Simulation summary

magnesium thioaluminate (space group R-3m), 2D sheet, 1 layer by r2SCAN+D4 -> ionization energy 5.58 eV
(11-20)-oriented ordered GaP0.5As0.5 surface (space group P3m1), 9.8 Å film by PBE -> ionization energy 5.24 eV
(11-20)-oriented ordered Ga0.6Al0.4Sb surface (space group R3m), 4.4 Å film by LDA -> ionization energy 5.13 eV
VCrBr5Cl, 2D sheet by HSE06 (remark: doubtful) -> ionization energy 7.45 eV
(110)-oriented calcium bromide chloride surface (space group P2/m), 3.5 Å film by r²SCAN -> ionization energy 6.70 eV
(110)-oriented B3 aluminum phosphide surface, 9.6 Å film by PBE+D3 -> ionization energy 5.50 eV
(111)-oriented diamond cubic silicon surface, 18.8 Å film, hydrogen-capped by SCAN -> ionization energy 4.91 eV
(11-20)-oriented ordered Cd0.5Hg0.5S surface (space group P3m1), 8.3 Å film by PBE -> ionization energy 5.90 eV
(110)-oriented gamma-copper(I) bromide surface (space group F-43m), 11.8 Å film by PW91 (remark: doubtful: the cells may differ in a second way, such as a distortion that only some of them made, so their differences needn't come from the stated change) -> ionization energy 5.44 eV
(010)-oriented ordered Mg0.5Zn0.5O surface (space group C2/m), 4.5 Å film by RPBE -> ionization energy 3.79 eV
(11-20)-oriented AlBN2 surface (space group R3m), 5.7 Å film by rSCAN -> ionization energy 5.57 eV
ordered SnSe0.75S1.25 (space group Cm), 2D sheet, 2 layers by PBE+D3(BJ) (remark: doubtful) -> ionization energy 6.28 eV
(001)-oriented aluminum phosphate surface (space group P21), 13.5 Å film by WC -> ionization energy 7.84 eV
(11-20)-oriented Hg2Zn2S3Se surface (space group P3m1), 10.2 Å film by PBE -> ionization energy 5.70 eV
3R-molybdenum ditelluride (space group R3m), 2D sheet, 1 layer by LDA -> ionization energy 5.10 eV; vs lab value: MoTe2 (P63/mmc): ionisation energy 4.9 eV ((0001) face, photoemission)
WSeTe (space group P63mc), sheet, 3 layers by PBE+D3(BJ) (remark: doubtful) -> ionization energy 5.27 eV
(010)-oriented ordered Sn0.5Ge0.5Te surface (space group Cm), 4.3 Å film by rev-vdW-DF2 -> ionization energy 4.44 eV
Hf3ZrS4Se4 (space group P3m1), 2D sheet, 2 layers by PBE0@PBE (remark: doubtful) -> ionization energy 6.50 eV
Cd2SnO4, (010) film, about 10 Å thick by PBE -> ionization energy 5.87 eV
tin diselenide, 2D sheet by HSE06 -> ionization energy 6.59 eV
boron phosphide (space group P63/mmc), 2D sheet, 1 layer by PBE -> ionization energy 5.02 eV
(11-20)-oriented Li2ZnSi3 surface (space group P3m1), 4.1 Å film by PBE -> ionization energy 3.74 eV
(11-20)-oriented AuInTe2 surface (space group P3m1), 9.1 Å film by LDA -> ionization energy 5.12 eV
GeSb2Te4 (space group R3m), sheet, 1 layer by LDA (remark: doubtful) -> ionization energy 5.21 eV